O_P (site 2 of 3) in In5AlP6 in P-4m2 (1 in 12) was studied in PBE+D3(BJ) (remark: doubtful: it includes the strain energy of another functional's geometry), where its substitution energy equals -1.07 eV.
Within DFT-LDA, Cl substituting for S (next to 3 Zr) in ZrMoS4 in P-6m2 (under -1.6% of biaxial strain in the (0001) plane, 1 in 16) (remark: doubtful: it includes the strain energy of another functional's geometry) is found to have a substitution energy of -1.08 eV.
Sn_Mg (next to 10 Mg and 2 Pb) in Mg5Pb in P-62m (1 in 30) was studied in PET-OMAD-S (machine-learned potential), where its substitution energy equals -0.28 eV.
Within r2SCAN meta-GGA, Ir substituting for Pt in half-Heusler TiPtGe in F-43m (1 in 8) (remark: doubtful: it includes the strain energy of another functional's geometry) is found to have a substitution energy of 0.61 eV.